DFT results

r2SCAN predicts that Mg at the Σ5 (210)[001] symmetric tilt grain boundary in bcc Mo (substituting on the most open Mo site, one solute atom per 0.89 nm²) (remark: this method missed its lab check) has an E_seg relative to a substitutional site in bulk Mo (negative if bound) of -0.64 eV.